DFT results

compound; space group; system; method; calculated smallest direct gap [eV]
(11-20)-oriented CdKSbCl6 surface; P312; thickness t = 13.7 Å; N12-SX; 4.318